According to r2SCAN shifted to the HSE06 gap, CuRbC2 (P42/mmc) has a refractive index at 589 nm (across c) of 2.12 and a refractive index at 589 nm (along c) of 1.70.

At the DFT (r2SCAN) level, V2ZnN (P63/mmc) shows a nearest neighbours (V–N) of 1.99 Å and a nearest neighbours (V–Zn) of 2.72 Å.

According to DFT (r2SCAN), Ca8Ag2Bi (C2/m) has a states at the Fermi level per eV per atom of its element (Ca 3d) of 0.49, a states at the Fermi level per eV per atom of its element (Ag 4d) of 0.031, a states at the Fermi level per eV per atom of its element (Bi 6s) of 0.024 and a states at the Fermi level per eV per atom of its element (Bi 6p) of 0.17.

According to DFT (r2SCAN), CuPt3Mg2 (Cmmm) has a bulk modulus of 160 GPa.